First-principles data

Task: estimate the r²SCAN result for InAu₂Ag₂MgSc₂ in P4̄m2, No. 115.
Answer: field gradient Vzz (In) 2.12 ×10²¹ V/m², field gradient's asymmetry (In) 0.00, quadrupole coupling size (In) 39.5 MHz and highest NQR line (In) 6.58 MHz

Task: estimate the r²SCAN result for SrMg2N2 in P-3m1.
Answer: elastic constant (C11) 202 GPa, elastic constant (C12) 51.8 GPa, elastic constant (C13) 53.2 GPa, elastic constant (C33) 198 GPa, elastic constant (C44) 86.2 GPa and elastic constant (C14) -16.5 GPa

Q: What does GW (G0W0 from r2SCAN) give for K2TiO3 in Cmcm?
A: The theoretical band gap is 6.2 eV.

Task: estimate the r²SCAN result for La2NiAuC in P4/mmm.
Answer: interband ε2 (3 eV) 5.9 and interband ε2 (5 eV) 5.9

Q: What does r2SCAN+rVV10 give for the cesium yttrium zinc telluride CsYZnTe₃ in Cmcm, No. 63?
A: The electron mass (along a) is 0.23 m_e, the electron mass (along c) is 1.2 m_e and the electron mass (along b) is 4.9 m_e.

Q: What does r²SCAN give for the scandium chromium antimonide Sc₆CrSb₂ in P6̄2m, No. 189?
A: The shear modulus is 47.1 GPa, the Young's modulus is 115 GPa, the Poisson ratio is 0.22, the density is 4.54 g/cm³, the hydrostatic bulk modulus is 68.8 GPa and the universal anisotropy index is 0.11.

Task: estimate the r²SCAN result for the nickel platinum germanide Ni₈PtGe₂ in Immm, No. 71.
Answer: energy of formation -0.1 eV/atom

Task: estimate the r2SCAN+rVV10 result for ordered MgTe₀.₈S₀.₂ in I4̄m2, No. 119.
Answer: electrons per atom (filled shells, Te 5s) 1.9, band centre from the valence band top (filled shells, Te 5s) -9.88 eV, electrons per atom (filled shells, Te 5p) 5.3, band centre from the valence band top (filled shells, Te 5p) -1.38 eV, electrons per atom (filled shells, S 3p) 5.4 and band centre from the valence band top (filled shells, S 3p) -2.28 eV

Q: What does HSE06 with spin–orbit coupling give for cubic GeTe in Fm-3m?
A: The electron density of states mass is 0.29 m_e, the effective density of conduction states at 300 K is 4e+18 per cm³, the hole mass is 0.038 m_e, the hole density of states mass is 0.16 m_e and the effective density of valence states at 300 K is 1.7e+18 per cm³.
In experiments on GeTe (R3m), the hole mass is 0.3 m_e (2e+20 carriers per cm³, density-of-states).

Q: What does r²SCAN give for LaPdBN in P4/nmm?
A: The quadrupole coupling size (B) is 2.09 MHz, the highest NQR line (B) is 1.04 MHz, the field gradient Vzz (N) is -2.62 ×10²¹ V/m², the field gradient's asymmetry (N) is 0.00, the quadrupole coupling size (N) is 1.30 MHz and the highest NQR line (N) is 0.972 MHz.

Task: estimate the r²SCAN result for YCuTeS in P21/c.
Answer: energy of formation -1.4 eV/atom

Task: estimate the r²SCAN result for intermetallic Ni₃Sn₂ in R3̄m, No. 166.
Answer: mean Bader charge (Ni) -0.27 e and mean Bader charge (Sn) 0.40 e

Q: What does r²SCAN give for intermetallic TiNb₁₄Mo in Cmmm, No. 65?
A: The volume is 18 Å³/atom.

Q: What does r2SCAN+U+rVV10 give for the thallium manganese chloride TlMn₂Cl₅ in Cmcm, No. 63?
A: The volume is 24 Å³/atom.

Q: What does r²SCAN give for the holmium titanium germanide HoTiGe in P4/nmm, No. 129?
A: The field gradient Vzz (Ti) is -0.43 ×10²¹ V/m², the field gradient's asymmetry (Ti) is 0.00, the quadrupole coupling size (Ti) is 2.55 MHz, the highest NQR line (Ti) is 0.547 MHz, the field gradient Vzz (Ge) is 1.39 ×10²¹ V/m² and the field gradient's asymmetry (Ge) is 0.00.

Q: What does r2SCAN+rVV10 give for ordered AgInTe₀.₅Se₁.₅ in C2, No. 5?
A: The mean Bader basin volume (Ag) is 24.3 Å³, the mean Bader basin volume (In) is 22.1 Å³, the mean Bader basin volume (Te) is 40.5 Å³ and the mean Bader basin volume (Se) is 32.9 Å³.